Simulation summary

According to DD-PBE0 on HSE06 geometries, a silver dopant on a magnesium site in MgO (space group Fm-3m) (charge +1, spin 1, about Oh symmetry, nucleus: Mg with 6 O at 2.08 to 2.13 Å, 3.01 Å from the atom with the most spin, mean of 12 alike) (remark: the sign means little, as η is near 1) has a ²⁵Mg quadrupolar coupling constant CQ of -1.43 MHz.